Calculated properties

According to HSE06, BaAuSi2P3 in P21/m has a formation energy of -0.54 eV per atom. At the rev-vdW-DF2 level, GaB3N2As2 in Imm2 shows a formation energy of 0.17 eV per atom. According to optB88-vdW, SrTi2C2 in I4/mmm has a formation energy of -0.34 eV per atom. According to HSE06, RbHgGaF6 in P312 has a formation energy of -2.43 eV per atom.